rev-vdW-DF2 predicts that an ordered monolayer of the sulfonic acid C4H10O3S (R-SO3H → RSO3* + ½ H2, R = butyl) on bare Al(111) substrate (3.63 molecules per nm², 1 per cell) (remark: this kind of calculation missed its lab check; such changes were mostly too negative; a thicker slab binds a little more weakly) has a work-function modification Δϕ due to the coating of -0.58 eV.
r²SCAN+rVV10 on rev-vdW-DF2 geometries gives an ordered monolayer of the carboxylic acid C7HF5O2 (R-COOH → RCOO* + ½ H2, R = pentafluorophenyl) on bare W(110) (3.54 molecules per nm², 2 per cell) (remark: this kind of calculation missed its lab check; such changes were mostly too negative; a carboxylate has bent over, and binds through its carbon too) a work-function modification Δϕ due to the coating of -0.23 eV.
rev-vdW-DF2 predicts that an ordered monolayer of the carboxylic acid C5H10O2 (R-COOH → RCOO* + ½ H2, R = butyl) on bare θ-TaN(0001), ending in Ta (4.48 molecules per nm², 1 per cell) (remark: this kind of calculation missed its lab check; such changes were mostly too negative; a carboxylate has bent over, and binds through its carbon too) has a work-function modification Δϕ due to the coating of -2.39 eV.
BEEF-vdW on rev-vdW-DF2 geometries gives an ordered monolayer of the phosphonic acid C12H24F3O3P (R-PO(OH)2 → RPO3H* + ½ H2, R = 12,12,12-trifluorododecyl) on bare Ag(111) (3.97 molecules per nm², 2 per cell) (remark: this kind of calculation missed its lab check; such changes were mostly too negative) a work-function modification Δϕ due to the coating of 0.83 eV.
r²SCAN+rVV10 on rev-vdW-DF2 geometries predicts that an ordered monolayer of the thiol C6H6S (R-SH → RS* + ½ H2, R = phenyl) on bare Pd(111) substrate (4.36 molecules per nm², 2 per cell) (remark: this kind of calculation missed its lab check; r2SCAN+rVV10's magnetism here may be an artefact; such changes were mostly too negative) has a work-function modification Δϕ due to the coating of -1.79 eV.
BEEF-vdW on rev-vdW-DF2 geometries gives an ordered monolayer of the amine C10H6F17N (R-NH2 → RNH2*, R = 1H,1H,2H,2H-perfluorodecyl) on bare (110) surface of RuAl (3.19 molecules per nm², 2 per cell) (remark: this kind of calculation missed its lab check; r2SCAN+rVV10's magnetism here may be an artefact; such changes were mostly too negative) a work-function modification Δϕ due to the coating of -1.00 eV.
optB88-vdW on rev-vdW-DF2 geometries gives an ordered monolayer of the thiol C6H6S (R-SH → RS* + H*, R = phenyl, H* on a surface anion) on bare SnO2(110) in the rutile structure (3.11 molecules per nm², 2 per cell) (remark: this kind of calculation missed its lab check; sensitive to the slab's thickness; such changes were mostly too negative) a coating-induced work function change Δφ from the vacuum level shift under flat-band conditions of -1.33 eV.
BEEF-vdW on rev-vdW-DF2 geometries gives an ordered monolayer of the phosphonic acid C18H39O3P (R-PO(OH)2 → RPO3H* + H*, R = octadecyl, H* on a surface anion) on bare (10-10) surface of AlN (4.32 molecules per nm², 2 per cell) (remark: this kind of calculation missed its lab check; such changes were mostly too negative; protons moved, so the layer isn't quite the equation's product; the molecules pull a cation off the surface, and may etch it) a coating-induced work function change Δφ from the vacuum level shift under flat-band conditions of -1.05 eV.
optB88-vdW on rev-vdW-DF2 geometries gives an ordered monolayer of the amine C12H27N (R-NH2 → RNH2*, R = dodecyl) on bare GaN(10-10) (2.43 molecules per nm², 2 per cell) (remark: this kind of calculation missed its lab check; such changes were mostly too negative; protons moved, so the layer isn't quite the equation's product) a coating-induced work function change Δφ from the vacuum level shift under flat-band conditions of -0.88 eV.
optB88-vdW on rev-vdW-DF2 geometries predicts that an ordered monolayer of the carboxylic acid C7H6O2 (R-COOH → RCOO* + ½ H2, R = phenyl) on bare (100) surface of ZrN (3.82 molecules per nm², 2 per cell) (remark: this kind of calculation missed its lab check; such changes were mostly too negative; noisy by about 0.05 eV) has a work-function modification Δϕ due to the coating of -0.01 eV.
r²SCAN+rVV10 on rev-vdW-DF2 geometries gives an ordered monolayer of the phosphonic acid C2H7O3P (R-PO(OH)2 → RPO3H* + ½ H2, R = ethyl) on bare Ir(111) substrate (4.49 molecules per nm², 2 per cell) (remark: this kind of calculation missed its lab check; such changes were mostly too negative) a work-function modification Δϕ due to the coating of -2.40 eV.
optB88-vdW on rev-vdW-DF2 geometries gives an ordered monolayer of the carboxylic acid C12H25NO2 (R-COOH → RCOO* + ½ H2, R = 11-aminoundecyl) on bare Mo(110) substrate (4.77 molecules per nm², 1 per cell) (remark: this kind of calculation missed its lab check; such changes were mostly too negative; noisy by about 0.05 eV; a carboxylate has bent over, and binds through its carbon too) a work-function modification Δϕ due to the coating of -1.61 eV.